Calculated properties

Calculations on ThIr2 in Fd-3m with r²SCAN (remark: has imaginary modes) yield a largest imaginary phonon frequency of -32 cm⁻¹ and a highest lattice vibrational frequency of 206 cm⁻¹.
With r²SCAN, we obtain for Ba3SrBi2O9 in P-3m1 (remark: has imaginary modes) a largest imaginary phonon frequency of -134 cm⁻¹ and a highest lattice vibrational frequency of 712 cm⁻¹.
With r2SCAN+U, we obtain for FeSr3Ge2O9 in P-3m1, No. 164 (remark: has imaginary modes) a largest imaginary phonon frequency of -51 cm⁻¹.
With r²SCAN, we obtain for SnCoS in Pmn2_1, No. 31 (remark: has imaginary modes) a largest imaginary phonon frequency of -102 cm⁻¹ and a highest lattice vibrational frequency of 373 cm⁻¹.
With r²SCAN, we obtain for NdPt4In in F-43m (remark: has imaginary modes) a largest imaginary phonon frequency of -26 cm⁻¹ and a highest lattice vibrational frequency of 227 cm⁻¹.
With r²SCAN, we obtain for U3CaK4O12 in Im-3m, No. 229 (remark: has imaginary modes) a largest imaginary phonon frequency of -32 cm⁻¹ and a highest lattice vibrational frequency of 814 cm⁻¹.
With r²SCAN, we obtain for Nb3Sr2CsO10 in P4/mmm, No. 123 (remark: has imaginary modes) a largest imaginary phonon frequency of -172 cm⁻¹ and a highest lattice vibrational frequency of 944 cm⁻¹.
With r²SCAN, we obtain for Nb4Li3O12 in P1, No. 1 (remark: has imaginary modes) a largest imaginary phonon frequency of -18 cm⁻¹.
With r²SCAN, we obtain for SrRuO3 in P63mc (remark: has imaginary modes) a largest imaginary phonon frequency of -157 cm⁻¹.
Calculations on ZrBi6O12 in R-3, No. 148 with r²SCAN (remark: has imaginary modes) yield a largest imaginary phonon frequency of -209 cm⁻¹.
With r²SCAN, we obtain for CaBa8B6N12 in Pm-3m, No. 221 (remark: has imaginary modes) a largest imaginary phonon frequency of -15 cm⁻¹, a highest lattice vibrational frequency of 1758 cm⁻¹ and a highest Γ-point LO phonon wavenumber of 1739 cm⁻¹.
With r2SCAN+U, we obtain for FeCaSbO5 in C2/c, No. 15 (remark: has imaginary modes) a largest imaginary phonon frequency of -38 cm⁻¹ and a highest lattice vibrational frequency of 820 cm⁻¹.